{"compound": "MoNiRu", "space_group": "P2_1/m, monoclinic", "method": "r2SCAN", "formation energy [eV/atom]": -0.02}